Simulation summary

According to r²SCAN+U+rVV10, monoclinic Tl2Cu(SeO3)2 (space group No. 12) has a Tl 6s orbital occupancy per atom of 1.8, an occupied Tl 6s band center relative to the valence band maximum of -3.20 eV, a Tl 6p orbital occupancy per atom of 0.7, an occupied Tl 6p band center relative to the valence band maximum of -3.20 eV, a Cu 3d orbital occupancy per atom of 9.2 and an occupied Cu 3d band center relative to the valence band maximum of -3.85 eV. According to r2SCAN, Sr2Zn3Al4Ge (space group P-4m2) has a Zn 3d orbital occupancy per atom of 9.9, a mean energy of the filled zinc 3d states measured from the Fermi level of -7.55 eV, an Al 3p orbital occupancy per atom of 2.8, a mean energy of the filled aluminum 3p states measured from the Fermi level of -2.73 eV, a Ge 4s orbital occupancy per atom of 1.4 and a mean energy of the filled germanium 4s states measured from the Fermi level of -8.83 eV. At the r2SCAN level, monoclinic Ni8GaSi2 (space group No. 12) shows a Ni 3d orbital occupancy per atom of 8.9, a mean energy of the filled nickel 3d states measured from the Fermi level of -2.06 eV, a Ga 4s orbital occupancy per atom of 1.3, a mean energy of the filled gallium 4s states measured from the Fermi level of -7.73 eV, a Ga 4p orbital occupancy per atom of 2.6 and a mean energy of the filled gallium 4p states measured from the Fermi level of -4.13 eV. According to r2SCAN, rhombohedral Ag7MgF12 (space group No. 148) has an Ag 4d orbital occupancy per atom of 9.6, a mean energy of the filled silver 4d states measured from the Fermi level of -2.18 eV, a F 2p orbital occupancy per atom of 5.7 and a mean energy of the filled fluorine 2p states measured from the Fermi level of -4.06 eV. At the r2SCAN level, Ba2PdAuAl6 (space group R-3m) shows a Ba 5p orbital occupancy per atom of 6.0, a mean energy of the filled barium 5p states measured from the Fermi level of -14.10 eV, a Pd 4d orbital occupancy per atom of 9.4, a mean energy of the filled palladium 4d states measured from the Fermi level of -4.62 eV, an Au 5d orbital occupancy per atom of 9.6 and a mean energy of the filled gold 5d states measured from the Fermi level of -5.49 eV. According to r2SCAN, monoclinic Pd8Si2S (space group No. 12) has a Pd 4d orbital occupancy per atom of 9.3, a mean energy of the filled palladium 4d states measured from the Fermi level of -3.16 eV, a Si 3p orbital occupancy per atom of 2.6, a mean energy of the filled silicon 3p states measured from the Fermi level of -4.75 eV, a S 3p orbital occupancy per atom of 4.4 and a mean energy of the filled sulfur 3p states measured from the Fermi level of -5.45 eV. According to r2SCAN, monoclinic Y2BiO5 (space group No. 14) has an O 2p orbital occupancy per atom of 4.9 and a mean energy of the filled oxygen 2p states measured from the Fermi level of -2.54 eV. According to r2SCAN, rhombohedral SrGaF6 (space group No. 166) has a Ga 4s orbital occupancy per atom of 0.4, a mean energy of the filled gallium 4s states measured from the Fermi level of -4.92 eV, a Ga 4p orbital occupancy per atom of 0.5, a mean energy of the filled gallium 4p states measured from the Fermi level of -3.01 eV, a F 2p orbital occupancy per atom of 5.6 and a mean energy of the filled fluorine 2p states measured from the Fermi level of -1.65 eV. At the r2SCAN level, trigonal BaCaGa2Al2 (space group No. 164) shows a Ba 5p orbital occupancy per atom of 6.0, a mean energy of the filled barium 5p states measured from the Fermi level of -13.68 eV, a Ga 4s orbital occupancy per atom of 1.2, a mean energy of the filled gallium 4s states measured from the Fermi level of -6.45 eV, a Ga 4p orbital occupancy per atom of 2.8 and a mean energy of the filled gallium 4p states measured from the Fermi level of -1.95 eV. At the r2SCAN level, tetragonal HfRhPdGa (space group No. 119) shows a Ga 4s orbital occupancy per atom of 1.1, a mean energy of the filled gallium 4s states measured from the Fermi level of -7.45 eV, a Ga 4p orbital occupancy per atom of 2.4 and a mean energy of the filled gallium 4p states measured from the Fermi level of -3.70 eV. At the r2SCAN level, Sr2Pt4Ga3Ge (space group P-4m2) shows a Pt 5d orbital occupancy per atom of 9.1, a mean energy of the filled platinum 5d states measured from the Fermi level of -3.54 eV, a Ga 4s orbital occupancy per atom of 1.3, a mean energy of the filled gallium 4s states measured from the Fermi level of -6.76 eV, a Ga 4p orbital occupancy per atom of 2.3 and a mean energy of the filled gallium 4p states measured from the Fermi level of -3.39 eV. At the r2SCAN level, tetragonal Sc2RuAu (space group No. 123) shows a Sc 3d orbital occupancy per atom of 1.8, a mean energy of the filled scandium 3d states measured from the Fermi level of -2.27 eV, a Ru 4d orbital occupancy per atom of 7.5, a mean energy of the filled ruthenium 4d states measured from the Fermi level of -2.15 eV, an Au 5d orbital occupancy per atom of 9.6 and a mean energy of the filled gold 5d states measured from the Fermi level of -5.35 eV. At the r2SCAN level, filled skutterudite Co4SnSb12 shows a Co 3d orbital occupancy per atom of 8.0, a mean energy of the filled cobalt 3d states measured from the Fermi level of -1.98 eV, a Sn 5s orbital occupancy per atom of 1.8, a mean energy of the filled tin 5s states measured from the Fermi level of -6.64 eV, a Sn 5p orbital occupancy per atom of 2.1 and a mean energy of the filled tin 5p states measured from the Fermi level of -3.93 eV. According to r²SCAN+rVV10, Cs3LaPu2Te6 (space group C2/m) has a Pu 5f orbital occupancy per atom of 5.3, an occupied Pu 5f band center relative to the valence band maximum of -0.58 eV, a Te 5s orbital occupancy per atom of 1.7, an occupied Te 5s band center relative to the valence band maximum of -10.14 eV, a Te 5p orbital occupancy per atom of 4.7 and an occupied Te 5p band center relative to the valence band maximum of -1.61 eV. According to r2SCAN, rock-salt VC (space group Fm-3m) has a V 3d orbital occupancy per atom of 3.8, a mean energy of the filled vanadium 3d states measured from the Fermi level of -3.84 eV, a C 2p orbital occupancy per atom of 3.3 and a mean energy of the filled carbon 2p states measured from the Fermi level of -4.61 eV. At the r2SCAN level, tetragonal Pd5InBi2 (space group No. 139) shows a Pd 4d orbital occupancy per atom of 9.4, a mean energy of the filled palladium 4d states measured from the Fermi level of -2.68 eV, an In 5s orbital occupancy per atom of 1.2, a mean energy of the filled indium 5s states measured from the Fermi level of -6.07 eV, an In 5p orbital occupancy per atom of 1.9 and a mean energy of the filled indium 5p states measured from the Fermi level of -3.46 eV. According to r2SCAN, orthorhombic Mg6Sn2Ge (space group No. 71) has a Sn 5s orbital occupancy per atom of 1.7, an occupied Sn 5s band center relative to the valence band maximum of -7.80 eV, a Sn 5p orbital occupancy per atom of 4.7, an occupied Sn 5p band center relative to the valence band maximum of -2.36 eV, a Ge 4s orbital occupancy per atom of 1.7 and an occupied Ge 4s band center relative to the valence band maximum of -8.80 eV. At the r2SCAN level, monoclinic LiPa2PuS4 (space group No. 10) shows a S 3p orbital occupancy per atom of 4.3 and a mean energy of the filled sulfur 3p states measured from the Fermi level of -4.55 eV. According to r2SCAN, tetragonal Ba2Pd4InAs3 (space group No. 115) has an In 5p orbital occupancy per atom of 2.0, an As 4s orbital occupancy per atom of 1.7, a mean energy of the filled arsenic 4s states measured from the Fermi level of -11.07 eV, an As 4p orbital occupancy per atom of 3.9 and a mean energy of the filled arsenic 4p states measured from the Fermi level of -3.23 eV. According to r2SCAN, PaSc2Co2 (space group Immm) has a Co 3d orbital occupancy per atom of 7.9 and a mean energy of the filled cobalt 3d states measured from the Fermi level of -2.20 eV. According to r2SCAN, tetragonal Y2MgAg5 (space group No. 139) has an Y 4d orbital occupancy per atom of 2.2, a mean energy of the filled yttrium 4d states measured from the Fermi level of -2.09 eV, an Ag 4d orbital occupancy per atom of 9.8 and a mean energy of the filled silver 4d states measured from the Fermi level of -5.20 eV. At the r2SCAN level, tetragonal YRuIrGe2 (space group No. 119) shows a Ge 4s orbital occupancy per atom of 1.3, a mean energy of the filled germanium 4s states measured from the Fermi level of -9.79 eV, a Ge 4p orbital occupancy per atom of 2.8 and a mean energy of the filled germanium 4p states measured from the Fermi level of -4.09 eV. At the r2SCAN level, orthorhombic TeO3 (space group No. 52) shows a Te 5s orbital occupancy per atom of 0.7, an occupied Te 5s band center relative to the valence band maximum of -9.97 eV, a Te 5p orbital occupancy per atom of 1.3, an occupied Te 5p band center relative to the valence band maximum of -5.45 eV, an O 2p orbital occupancy per atom of 4.9 and an occupied O 2p band center relative to the valence band maximum of -2.34 eV. At the r2SCAN level, WMo8 (space group I4/mmm) shows a W 5d orbital occupancy per atom of 4.8, a mean energy of the filled tungsten 5d states measured from the Fermi level of -3.11 eV, a Mo 4d orbital occupancy per atom of 5.1 and a mean energy of the filled molybdenum 4d states measured from the Fermi level of -3.00 eV. According to r2SCAN, Ni6GaAs (space group P4/mmm) has a Ni 3d orbital occupancy per atom of 8.9, a mean energy of the filled nickel 3d states measured from the Fermi level of -1.98 eV, a Ga 4s orbital occupancy per atom of 1.3, a mean energy of the filled gallium 4s states measured from the Fermi level of -7.57 eV, a Ga 4p orbital occupancy per atom of 2.5 and a mean energy of the filled gallium 4p states measured from the Fermi level of -4.39 eV. According to r2SCAN, Nb3PTe3 (space group P63/m) has a Nb 4d orbital occupancy per atom of 4.4, a mean energy of the filled niobium 4d states measured from the Fermi level of -2.73 eV, a P 3p orbital occupancy per atom of 3.6, a mean energy of the filled phosphorus 3p states measured from the Fermi level of -4.15 eV, a Te 5s orbital occupancy per atom of 1.7 and a mean energy of the filled tellurium 5s states measured from the Fermi level of -11.91 eV. According to r²SCAN+rVV10, CsAlSi (space group P4/nmm) has a Cs 5p orbital occupancy per atom of 5.9, a mean energy of the filled cesium 5p states measured from the Fermi level of -10.20 eV, an Al 3p orbital occupancy per atom of 1.9, a mean energy of the filled aluminum 3p states measured from the Fermi level of -4.30 eV, a Si 3p orbital occupancy per atom of 3.4 and a mean energy of the filled silicon 3p states measured from the Fermi level of -2.10 eV. According to r²SCAN+rVV10, monoclinic Rb3La2CeS6 (space group No. 12) has a Ce 4f orbital occupancy per atom of 1.2, an occupied Ce 4f band center relative to the valence band maximum of -0.26 eV, a S 3p orbital occupancy per atom of 4.9 and an occupied S 3p band center relative to the valence band maximum of -2.93 eV. According to r²SCAN+rVV10, La3P2S (space group P-3m1) has a La 5d orbital occupancy per atom of 2.0, a La 4f orbital occupancy per atom of 0.2, a mean energy of the filled lanthanum 4f states measured from the Fermi level of -2.36 eV, a P 3p orbital occupancy per atom of 3.8, a mean energy of the filled phosphorus 3p states measured from the Fermi level of -2.42 eV and a S 3p orbital occupancy per atom of 4.6. At the r2SCAN level, rhombohedral LaPdCuGa (space group No. 160) shows a Cu 3d orbital occupancy per atom of 9.7, a mean energy of the filled copper 3d states measured from the Fermi level of -3.30 eV, a Ga 4s orbital occupancy per atom of 1.2, a mean energy of the filled gallium 4s states measured from the Fermi level of -6.86 eV, a Ga 4p orbital occupancy per atom of 2.4 and a mean energy of the filled gallium 4p states measured from the Fermi level of -2.60 eV. According to r2SCAN, monoclinic Ag4Zn2Al3 (space group No. 12) has an Ag 4d orbital occupancy per atom of 9.8, a mean energy of the filled silver 4d states measured from the Fermi level of -5.72 eV, a Zn 3d orbital occupancy per atom of 10, a mean energy of the filled zinc 3d states measured from the Fermi level of -7.80 eV, an Al 3p orbital occupancy per atom of 2.8 and a mean energy of the filled aluminum 3p states measured from the Fermi level of -3.75 eV. According to r2SCAN, monoclinic CaThSi2O7 (space group No. 5) has an O 2p orbital occupancy per atom of 5.1 and an occupied O 2p band center relative to the valence band maximum of -2.01 eV.